DFT results

## wurtzite ZnO (P63mc), vacancy of Zn next to interstitial H, charge 0, spin 1/2, about C1 symmetry, nucleus: Zn with 4 O at 1.94 to 2.00 Å, 2.0 Å from the atom with the most spin, the lower in isotropic coupling's size of 2 such
HSE06 results
C_Q(⁶⁷Zn): 17.2 MHz
quadrupole asymmetry parameter: 0.42
integrated spin magnetization in the atom's Voronoi volume: 0.005 electrons
spin-up minus spin-down s occupation in the atom's PAW sphere: -0.005 electrons
site-projected net spin of p character (PAW sphere): -0.007 electrons
d-orbital spin population in the atom's PAW sphere: 0.016 electrons